DFT results

We ran PBEsol on Cd3MgSeTe3 [No. 5] (lattice parameters set to MgMn3SeTe3 values) and found that its ⟨dNN⟩ is 2.604 angstrom and its Cd-site bond length averaged over the 4 nearest neighbours is 2.662 angstrom.
When ordered Sn0.5Ge0.5As [No. 122] (lattice parameters set to ZnGeAs2 values) is calculated with PBEsol, the ⟨dNN⟩ is 2.393 angstrom and the Sn-site bond length averaged over the 4 nearest neighbours is 2.547 angstrom.